rhombohedral Ga₃B₂As₄Sb [R3m, rhombohedral] by DFT (PBE) => energy of formation 0.08 eV/atom